Calculated properties

formula  symmetry  case  functional  remark  result
amorphous SiO2 surface with an OH density of 4.1 nm⁻²  -  reaction Mo(cht)(CO)3 → Mo(cht)(CO)2* + CO (Mo(cht)(CO)3 = tricarbonyl(cycloheptatriene)molybdenum) at a full inhibitor layer of acetic acid (bound by AcOH + OH* → C2H3O2* + H2O; 3.4 per nm²), less one molecule per cell,, 1.45 nm² periodic slab model  optB88-vdW//r2SCAN+rVV10  not checked against measurements; one patch of a glass that a learned potential made; the slab has a lower form  reaction energy from the separated reactants to the separated products 0.94 eV
(111) surface of iridium with 25% of its fcc hollows occupied by oxygen in a 2×2 superstructure  -  C atom (bonded to O and S, and to Ir of the surface) of intact adsorbed COS, coverage 0.98 × 10¹⁴ cm⁻²  r2SCAN+rVV10  at best metastable, as a reacted form is lower  C–O bond length 1.19 Å; C–S bond length 1.77 Å; C–Ir(surf) bond length 2.11 Å; vertical distance above the highest heavy atom of the adsorbate-free surface 0.9 Å
thermal ALD of Rh on Rh(211) from [RhCl(CO)2]2, then N2H4  -  doses: 10 Pa for 2 s then 100 Pa for 10 s, with 5 s purges  a mean-field microkinetic model on RPBE//rev-vdW-DF2 (worse than guessing on published processes)  this model missed its lab check; every site acts as a step edge in the model; the model has no sink for the precursor's carbon, so any that stays limits growth  low-temperature edge of the ALD window for temperatures scanned from 50 to 400 °C 50 °C
hydroxylated monoclinic ZrO2(-111), with 4.5 bridging OH per nm²  -  band of the bend of OH bonded to two Zr (the higher in wavenumber of 2 such; 4 modes per cell) at the reacting site before the step O-H* + MoO2Cl2 → O-MoO2Cl* + HCl, 1.3 nm² cell  rev-vdW-DF2  such values missed their lab check in r2SCAN+rVV10  intensity-weighted mean harmonic frequency 756 cm^-1
atomic O on the unpassivated (-111) facet of m-HfO2  -  coverage of 0.76 × 10¹⁴ cm⁻²  r2SCAN+rVV10  -  min. d(O–Hf), adsorbate O to surface Hf 2.18 Å; shortest O–O adsorbate–surface bond 1.49 Å
fourth transition state in the aqueous cleavage of the Si-N bond of Si(NH2)3-NHSiH3 (a cluster model of silicon nitride) by acid hydrolysis with H3O⁺  -  3 further explicit waters, etchant at 1 mol/L, associative path; at this point: 3 H transfers  ωB97M-V/SMD//B3LYP-D4  -  Wiberg bond index of the Si–N bond to the leaving group 0.69; net atomic charge of the silicon centre from intrinsic atomic orbitals 1.72 e; leaving-nitrogen IAO charge -1.19 e
the gas-phase ion-pair formation e⁻ + SiH2Me2 → SiHMe2⁺ + H⁻ + e⁻  -  -  CCSD(T)//ωB97X-D3(BJ)  not checked against measurements  thermochemical threshold Eth(0 K) 10.00 eV
InGaZnO4  P2/m, monoclinic  defect pair of a H interstitial defect and an In vacancy, Ga and Zn ordered in rows, charge -2, on the In site with 6 O at 2.15 to 2.21 Å, atom: O with 1 H at 0.98 Å, 1 Zn at 2.03 Å and 2 In at 2.23 Å, 1.0 Å from the defect  PBEsol ΔSCF on r2SCAN geometries  such values missed their lab check  O 1s binding energy shift with respect to the corresponding site in the pristine bulk 1.06 eV; O 1s binding energy minus its site-averaged value in the defect-free lattice 0.83 eV
reaction of H2SO4 with Ga(OH)2(H2O)–NHGa(OH)2(H2O) (model compound for GaN) that cleaves the Ga–N linkage in aqueous solution  -  3 more waters included explicitly, 1 mol dm⁻³ etchant with its components already associated, metal first takes up the new ligand  r2SCAN-D4/SMD//B3LYP-D4  this method missed its lab check; the metal has fewer neighbors than in many solids, so may react far more easily than its film; the metal may hold too few waters; ωB97M-V's barriers on metals are below measured ones; forms with a further bridge, which can be much lower, were left out  Gibbs energy of activation at 25 °C taken as the largest increase from the reactants or any preceding minimum 67.7 kJ/mol; log10(k_Eyring/s⁻¹) per bond at 25 °C with 1 mol/L pre-associated etchant 0.9
wurtzite AlN alloyed with Zn and V at 25% and 12.5% of the cation sites, respectively  -  σ = 0, single SQS configuration, Al30Zn12V6N48  r2SCAN+rVV10  not checked against measurements  lattice constant a 3.148 Å; unit-cell edge c 5.047 Å
tetragonal (P42/nmc) ZrO2 with Ge on 6.25% of the cation sites  -  clamped to the polar phase's (001) plane at +2% biaxial strain, in its own lowest orientation, one quasi-random Zr30Ge2O64 cell  r2SCAN+rVV10  this method missed its lab check; the tetragonal cell is distorted, and is tetragonal only on average  energy difference from the polar Pca2_1 film, E − E_film(Pca2_1) -15.2 meV per formula unit
Ti2N  P4_2/mnm, tetragonal  vacancy-mediated migration of Co, on the Ti sublattice, in a pair with one Ti vacancy  r2SCAN meta-GGA  not checked against measurements  vacancy–solute binding energy, positive for attraction 0.48 eV
Mo(CO)2(NO)* → Mo(CO)(NO)* + CO* on Mo(110)  -  -  harmonic transition-state theory on r2SCAN+rVV10//rev-vdW-DF2  the same calculation in rev-vdW-DF2 missed its lab check on barriers; the barrier may be far too high, as the path may not begin at the reactant's lowest pose  log₁₀ of the forward rate constant kf (s⁻¹) at 200 °C 7.3; log₁₀ of the forward rate constant kf (s⁻¹) at 300 °C 8.3; log₁₀ of the forward rate constant kf (s⁻¹) at 400 °C 9.1; log10 of the site-normalized backward rate constant in s⁻¹ at unit coverages, 300 °C 8.0
amorphous In-Ga-Zn oxide (In:Ga:Zn = 1:2:1)  -  O atom (bonded to 2 Ga and 1 Zn; 2.96 Å from the defect) at an O vacancy holding two H (charge 0; as two H on metals; the missing O was bonded to 1 Ga and 3 Zn; nearest metals Zn at 1.7 Å, Zn at 1.9 Å, Zn at 1.9 Å, Ga at 2.4 Å and In at 3.5 Å)  HSE06 on r2SCAN geometries  such values missed their lab check; a learned potential made the glass; includes a lasting rearrangement of the glass  NQCC C_Q for ¹⁷O 5.58 MHz
H-terminated Si(001)-(2×1) under −3.0% in-plane strain  -  reaction H* + H* → H2(g) (recombinative desorption) with one atom from each of two neighbouring top atoms that aren't dimerised (SiH-H and SiH-H), 2.22 nm² simulation cell  ωB97M-V//r2SCAN+rVV10  not checked against measurements  reaction energy including product desorption 0.26 eV; reaction energy to the adsorbed products, before desorption 0.21 eV; energy of desorption of the gaseous product 0.05 eV
otherwise H-covered 4H-SiC(0001) with bilayer steps  -  reaction SiCl2(g) → SiCl2* (addition to dangling bonds; one Si atom bonds to the bare site) at a bare C atom at a step's edge, a neighbouring C bears H, 2.62 nm² cell  HSE06-D3(BJ)//r2SCAN+rVV10  not checked against measurements  adsorption energy of the reactant before it reacts (negative values mean binding) -0.57 eV; reaction energy from separated reactants to product -2.00 eV
rutile TiO2 with 3 Sc for Ti and 1 interstitial Sc in 16 formula units  -  lowest arrangement found, stress-free, space group P1, the ideal rutile cell's axes a ≤ b  DFT (PBEsol)  the same calculation in r2SCAN+rVV10 missed its lab check; the rutile cell can't hold a distortion that may lower it; undoped rutile TiO2 comes out much too soft  soft-mode wavenumber along a 167 cm^-1; soft phonon frequency for polarization along b 167 cm^-1; soft-mode frequency along the c axis 88 cm^-1; relative contribution of the soft mode to the lattice dielectric constant along a 0.15; soft-mode share of the b-axis lattice permittivity 0.12; relative contribution of the soft mode to the lattice dielectric constant along c 0.14
gas-phase dissociative ionization e⁻ + InMe(iBu) → InMe + iBu⁺ (rearranged) + 2 e⁻  -  -  B2GP-PLYP-D3(BJ)//ωB97X-D3(BJ)  not checked against measurements  thermochemical threshold Eth(0 K) 7.38 eV
clean (100) facet of TiN  -  ordered monolayer of the alkyne C14H26 (R-C≡CH → RCC* + ½ H2, R = dodecyl), coverage 4.48 molecules nm⁻², 2 per surface cell  optB88-vdW on rev-vdW-DF2 geometries  not checked against measurements  reaction energy per molecule relative to the uncoated surface and gas-phase molecules (negative = favorable) -1.78 eV
BPSG with an atomic ratio B:P:Si = 3:2:14 (modeled as Si28B6P4O75)  -  reaction P=O + NH3 → P(NH2)-OH of one molecule with one P=O bond, lowest identified by screening such bonds  r2SCAN+rVV10  barely checked against measurements; the glass is a bond-switching model; probably about 0.2 eV too low, to judge by coupled cluster on molecules  energy of the activated complex relative to the free gas and the bare glass 0.92 eV
reactant complex of the gas-phase protolysis IrCp(CO)2 + HCOOH → Ir(HCOO)(CO)2 + CpH  -  multiplicity = 1  ωB97X-D3(BJ)  -  d(H–C) for the bond formed by the reaction 3.07 Å; Mayer bond index of the H-C bond that the reaction creates 0.02
BaPb3  R-3m, rhombohedral  -  r2SCAN meta-GGA  -  unit-cell parameter a referred to hexagonal axes 7.421 Å; c (hexagonal axes) 25.867 Å
wurtzite GaN  P6_3mc, hexagonal  F-on-N substitution  DD-RSH-CAM  -  distance between F and its nearest neighbor Ga in the +2 charge state 2.17 Å; off-centre displacement of the F atom at charge +2 0.02 Å; distance between F and its nearest neighbor Ga in the 0 charge state 1.92 Å; off-centre displacement of the F atom at charge 0 1.11 Å
reaction Ru(EtCp)2(g) + 2 CH3OH(g) + 15 O2(g) → Ru(s) + 16 CO2(g) + 13 H2(g)  -  -  r2SCAN+rVV10//rev-vdW-DF2  this method missed its lab check, putting depositions too far uphill  ΔE_elec of reaction -55.74 eV; ΔG at 200 °C with each gas at 1 bar -63.53 eV; ΔG at 300 °C with each gas at 1 bar -64.74 eV; ΔG at 400 °C with each gas at 1 bar -65.99 eV
a regular Hf atom (as a self-trapping site) near the interface of amorphous HfO2 on amorphous SiO2  -  1.7 Å into the amorphous HfO2 from interface 1, at a site bonded to 6 O  HSE06 hybrid DFT  one site in one model  net spin polarization N↑ − N↓ in charge state -1 1 Bohr magnetons; largest Hirshfeld-projected spin on any one atom, an Hf atom, charge state -1 0.42 Bohr magnetons
monoclinic (P21/c) Hf0.5Zr0.5O2 with N on 3.12% of the anion sites and compensating vacancies on 1.56% of the O sites  -  stress-free, one quasi-random Hf16Zr16O61N2 cell  r2SCAN+rVV10  not checked against measurements  mean optical dielectric constant 4.80
non-crystalline In–Ga–Zn oxide with [In]:[Ga]:[Zn] = 5:1:3  -  H on metal at interstitial H (charge -1)  r2SCAN meta-GGA  such values missed their lab check, which had only other elements; a learned potential made the glass; some sites include a lasting rearrangement of the glass; most sites probably have a lower form  ²H nuclear quadrupole coupling constant C_Q (mean absolute value, 16 sites) 0.052 MHz; min. absolute ²H QCC (C_Q, 16 sites) 0.022 MHz; highest absolute value of C_Q(²H) across 16 sites 0.096 MHz; standard deviation (1σ) of the magnitude of the ²H quadrupolar coupling constant C_Q over 16 sites 0.022 MHz; size of the quadrupole coupling C_Q of ²H (mean over the 4 sites where it's bonded to 2 In) 0.042 MHz; size of the quadrupole coupling C_Q of ²H (mean over the 5 sites where it's bonded to 1 In and 1 Zn) 0.060 MHz
zinc-blende BAs  -  Si-on-As substitution, charge state -1, free-carrier scattering neglected, defect concentration 1 × 10²⁰ cm⁻³  r2SCAN + T-matrix and Boltzmann transport  this method missed its lab check on dopants that give free carriers  phonon thermal conductivity at room temperature with the defect's mass mismatch but unchanged force constants 259 W/m·K; lattice thermal conductivity κL at room temperature including only the force-constant perturbation of the defect 922 W/m·K
gaseous Co(CO)(NO)(SMe2)  -  name: carbonyl(dimethyl sulfide)(nitrosyl)cobalt  B2GP-PLYP-D3(BJ)//ωB97X-D3(BJ)  not checked against measurements; not a one-electron transition, so may not be a spectrum's first strong band  first VDE of the corresponding monoanion 1.33 eV
aqueous [CdF(H2O)5]⁺  -  octahedral, singlet  B3LYP-D4/C-PCM with no outer waters  -  length of the Cd–F bond 2.137 Å; shortest Cd–O(aqua) bond length 2.357 Å; largest Cd–Ow bond distance 2.378 Å
gaseous YCl2(NEtMe)  -  name: dichloro(ethylmethylamido)yttrium  binary-encounter-Bethe (BEB) theory on Hartree-Fock orbitals with an ωB97M-V threshold  not checked against measurements; Hartree-Fock's electronic state may differ from DFT's  total cross section for ionization by electron impact at 70 eV 20.4 Å²; total cross section for ionization by electron impact at 100 eV 19.8 Å²; total cross section for ionization by electron impact at 200 eV 15.6 Å²; total cross section for ionization by electron impact at 500 eV 9.09 Å²; total cross section for ionization by electron impact at 1000 eV 5.49 Å²
IrAl film grown by thermal ALD from sequential Ir(CH2CHCH2)3 and AlH(CH3)2 exposures, in that order, on Al/Ir-terminated IrAl(110)  -  doses: 10 Pa for 2 s then 100 Pa for 10 s, with 5 s purges  a mean-field microkinetic model on optB88-vdW//rev-vdW-DF2 (worse than guessing on published processes)  this model missed its lab check; the model has no sink for the precursor's carbon, so any that stays limits growth; the cycles deposit an excess of the co-reactant's metal, with solid C favoured; the co-reactant alone keeps depositing its own metal  net areal density of Al atoms added per cycle at 300 °C 1.4 atoms/nm²; net areal density of Ir atoms added per cycle at 300 °C 0.00 atoms/nm²; net areal density of Al atoms added per cycle at 400 °C 90 atoms/nm²; net areal density of Ir atoms added per cycle at 400 °C 0.00 atoms/nm²